Computed values

According to HSE06 on r2SCAN+rVV10 geometries, an antiparallel bilayer of Bi2Te3 in AbCaB CbAcB stacking (sites lettered from the bottom, anions in capitals) (remark: not checked against measurements) has a computed band gap of 1.13 eV.
At the DFT (LDA) level, the P42/nmc tetragonal modification of ZrO₂ (clamped to the polar phase's (101) plane at +3% biaxial strain, in its own lowest orientation) (remark: not checked against measurements; the tetragonal cell is distorted, and is tetragonal only on average) shows a computed band gap of 4.05 eV.
At the HSE06 on r2SCAN+rVV10 geometries level, perovskite-type BaTiO₃ in which calcium replaces 4 of the barium atoms and zirconium replaces 4 of the titanium atoms in 8 formula units (one quasi-random cell, stress-free, space group P1) (remark: not checked against measurements) shows a computed band gap of 4.14 eV.
According to DFT-PBEsol, Hf₀.₅Zr₀.₅O₂ (polar orthorhombic Pca2₁) doped with Lu on 6.25% of the cation sublattice and charge-balanced by vacancies on 1.56% of O sites (clamped to the polar phase's (111) plane at 0% biaxial strain, in its own lowest orientation, one quasi-random Hf15Zr15Lu2O63 cell) (remark: not checked against measurements) has a computed band gap (counting any defect levels) of 3.40 eV.
At the HSE06 on r2SCAN+rVV10 geometries level, a CuInP₂S₆-type monolayer of CuBiP₂S₆ (relaxed from a polar start, dipole pointing up) (remark: not checked against measurements) shows a computed band gap of 2.93 eV.
According to DFT-HSE06, tetragonal (P42/nmc) Hf0.5Zr0.5O2 with La on 6.25% of the cation sites, Y on 6.25% of the cation sites and compensating vacancies on 3.12% of the O sites (stress-free, one quasi-random Hf14Zr14La2Y2O62 cell) (remark: not checked against measurements; the tetragonal cell is distorted, and is tetragonal only on average) has a computed band gap (counting any defect levels) of 5.67 eV.
According to HSE06 on r2SCAN+rVV10 geometries, a bilayer of WSiGeN4 (N-Si-N-W-N-Ge-N from the bottom) on MoSi2N4 in AbBcBbA BaAcAaB stacking (sites lettered from the bottom, anions in capitals, strained to a common lattice) (remark: not checked against measurements) has a computed band gap of 1.81 eV.
At the HSE06 on r2SCAN+rVV10 geometries level, Ca and Ge co-doped wurtzite GaN (25% and 25% of cation sites, respectively) (stress-free, one quasi-random Ga24Ca12Ge12N48 cell, uniform polarization reversal through the layered hexagonal structure) shows a computed band gap (at the transition state) of 1.59 eV.
According to DFT (LDA), Ga/La co-doped zinc-blende AlN (4.17% Ga and 4.17% La, as fractions of cation sites) (stress-free, one quasi-random Al44Ga2La2N48 cell) (remark: the same calculation in HSE06 missed its lab check) has a computed band gap (counting any defect levels) of 2.69 eV.
According to DFT-HSE06, La/H co-substituted polar orthorhombic ZrO₂, La at 3.12% of the cation sublattice and H at 1.56% of the anion sublattice (stress-free, one quasi-random Zr31LaO63H cell) (remark: not checked against measurements) has a computed band gap (counting any defect levels) of 5.48 eV.
According to HSE06 on r2SCAN+rVV10 geometries, polar orthorhombic HfO₂ (space group Pca2_1) with 12.5% of the cations replaced by Sc and 6.25% by Mo (stress-free, one quasi-random Hf26Sc4Mo2O64 cell, uniform polarization reversal with oxygen crossing the cation planes, through Pbcm) has a computed band gap (at the transition state) of 2.49 eV.
At the optB86b-vdW level, a bilayer of H-MoSTe (S-Mo-Te from the bottom) in AbA BaB stacking (sites lettered from the bottom, anions in capitals) (remark: not checked against measurements; rough, as the gap is nearly or fully closed) shows a computed band gap of 0.01 eV.
According to DFT (LDA), rock salt Al0.75Sc0.25N with As on 4.17% of the anion sites (stress-free, one quasi-random Al36Sc12N46As2 cell) (remark: the same calculation in HSE06 missed its lab check) has a computed band gap (counting any defect levels) of 0.60 eV.
At the DFT-HSE06 level, Sc/W co-substituted HfO₂ (monoclinic, P21/c) with cation fractions of 12.5% and 6.25%, respectively (stress-free, one quasi-random Hf26Sc4W2O64 cell) (remark: not checked against measurements) shows a computed band gap (counting any defect levels) of 3.82 eV.
According to HSE06 on r2SCAN+rVV10 geometries, AFE Pbca Hf₀.₅Zr₀.₅O₂ containing substitutional C (1.56% of anion sites) and compensating O vacancies (1.56% of O sites) (stress-free, one quasi-random Hf16Zr16CO62 cell) (remark: not checked against measurements) has a computed band gap (counting any defect levels) of 3.40 eV.
According to r2SCAN+rVV10, tetragonal (P42/nmc) Hf0.5Zr0.5O2 with Ta on 12.5% of the cation sites and N on 6.25% of the anion sites (stress-free, one quasi-random Hf14Zr14Ta4O60N4 cell) (remark: not checked against measurements) has a computed band gap (counting any defect levels) of 3.81 eV.
According to HSE06 on r2SCAN+rVV10 geometries, P42/nmc tetragonal ZrO₂, Sc on 12.5% of cation sites, compensating O vacancies on 3.12% of O sites (clamped to the polar phase's (001) plane at +2% biaxial strain, in its own lowest orientation, one quasi-random Zr28Sc4O62 cell) (remark: not checked against measurements; the tetragonal cell is distorted, and is tetragonal only on average) has a computed band gap (counting any defect levels) of 5.36 eV.
According to DD-PBE0 on r2SCAN+rVV10 geometries, rock-salt CaO with 4 Zn for Ca in 16 formula units (one quasi-random cell, stress-free, space group P1) (remark: not checked against measurements; functionals give different space groups) has a computed band gap of 5.29 eV.
According to HSE06 on r2SCAN+rVV10 geometries, Sc-substituted wurtzite Zn₀.₆₇Mg₀.₃₃O (cation-site fraction 8.33%) with compensating cation vacancies (cation-site fraction 4.17%) (stress-free, one quasi-random Zn26Mg16Sc4O48 cell) (remark: this method missed its lab check) has a computed band gap (counting any defect levels) of 3.33 eV.
At the HSE06 on r2SCAN+rVV10 geometries level, zinc-doped BeO, hexagonal BN-like polymorph with planarity enforced, 4.17% cation-site doping (stress-free, one quasi-random Be46Zn2O48 cell) (remark: this method missed its lab check) shows a computed band gap (counting any defect levels) of 7.39 eV.
At the HSE06 on r2SCAN+rVV10 geometries level, Ba-doped antipolar orthorhombic Pbca Hf₀.₇₅Zr₀.₂₅O₂ with 6.25% Ba on the cation sites and 3.12% charge-compensating O vacancies on the O sites (stress-free, one quasi-random Hf23Zr7Ba2O62 cell) (remark: not checked against measurements) shows a computed band gap (counting any defect levels) of 5.62 eV.
At the HSE06 on r2SCAN+rVV10 geometries level, tetragonal P42/nmc ZrO₂ in which N replaces 3.12% and Cl replaces 3.12% of the anions (stress-free, Zr32O60N2Cl2 cell) (remark: not checked against measurements; the tetragonal cell is distorted, and is tetragonal only on average) shows a computed band gap (counting any defect levels) of 5.07 eV.
At the DFT (LDA) level, single layer PbSnTe₂ of SnS type (upper: Sn and Te, lower: Pb and Te) (relaxed from a polar start) (remark: not checked against measurements; it has no polar well) shows a computed band gap of 0.75 eV.
At the HSE06 on r2SCAN+rVV10 geometries level, polar orthorhombic (Pca21) HfO2 with Ba on 6.25% of the cation sites and compensating vacancies on 3.12% of the O sites (clamped to the polar phase's (001) plane at +2% biaxial strain, in its own lowest orientation, one quasi-random Hf30Ba2O62 cell) (remark: not checked against measurements) shows a computed band gap (counting any defect levels) of 5.46 eV.
According to HSE06 on r2SCAN+rVV10 geometries, monoclinic (P21/c) ZrO2 with In on 6.25% of the cation sites and compensating vacancies on 1.56% of the O sites (clamped to the polar phase's (111) plane at +2% biaxial strain, in its own lowest orientation, one quasi-random Zr30In2O63 cell) (remark: not checked against measurements) has a computed band gap (counting any defect levels) of 4.81 eV.
According to DFT (LDA), perovskite CaTiO3 with 6 Ba for Ca and 6 Zr for Ti in 8 formula units (one quasi-random cell, stress-free, space group P1) (remark: not checked against measurements) has a computed band gap of 2.94 eV.
According to HSE06 on r2SCAN+rVV10 geometries, wz-GaN with a cation-site In concentration of 16.7% ((0001) film at 0% biaxial strain, one quasi-random Ga40In8N48 cell, lowest unconstrained path found for polarization reversal in 48 formula units) has a computed band gap (at the transition state) of 2.59 eV.
At the HSE06 on r2SCAN+rVV10 geometries level, Mg and Hf co-doped wurtzite GaN (8.33% and 8.33% of cation sites, respectively) ((0001) film at +2% biaxial strain, one quasi-random Ga40Mg4Hf4N48 cell, uniform polarization reversal through the layered hexagonal structure) shows a computed band gap (at the transition state) of 2.68 eV.
According to DFT (LDA), perovskite KTaO3 ((110) film at 0% biaxial strain, space group Pm-3m) (remark: not checked against measurements) has a computed band gap of 2.10 eV.
According to HSE06 on r2SCAN+rVV10 geometries, Hf₀.₅Zr₀.₅O₂:La,H (P21/c monoclinic) with 6.25% cation-site La and 3.12% anion-site H (stress-free, one quasi-random Hf15Zr15La2O62H2 cell) (remark: not checked against measurements) has a computed band gap (counting any defect levels) of 5.44 eV.
At the HSE06 on r2SCAN+rVV10 geometries level, perovskite-type SrTiO₃ in which sodium replaces 2 of the strontium atoms and niobium replaces 2 of the titanium atoms in 8 formula units (one quasi-random cell, stress-free, space group P1) (remark: not checked against measurements; functionals give different space groups) shows a computed band gap of 3.45 eV.
According to HSE06 on r2SCAN+rVV10 geometries, rock salt ZnO with S on 2.08% of the anion sites (stress-free, Zn48O47S cell) (remark: this method missed its lab check) has a computed band gap (counting any defect levels) of 2.57 eV.